DFT results

Task: estimate the HSE06 result for Hg₄MnTe₅ [I4̄, No. 82].
Answer: computed band gap 0.7 eV

Q: What does r2SCAN give for La2SbO5F [P21/c]?
A: The nearest neighbours (Sb–O) is 1.94 Å, the nearest neighbours (La–O) is 2.44 Å and the nearest neighbours (La–F) is 2.48 Å.

Task: estimate the r2SCAN result for C₁₀H₂₀O₇ [P1̄, No. 2].
Answer: r2SCAN gap without the coupling 5.73 eV

Q: What does r2SCAN give for La₅ZnSi₂ [I4/mcm, No. 140]?
A: The plasma frequency is 1.74 eV, the rms Fermi velocity is 2.19 ×10⁵ m/s, the resistivity times mean free path is 38.8 ×10⁻¹⁶ Ω m², the lowest plasma frequency is 1.72 eV, the highest plasma frequency is 1.78 eV and the resistivity times mean free path along best axis is 38.5 ×10⁻¹⁶ Ω m².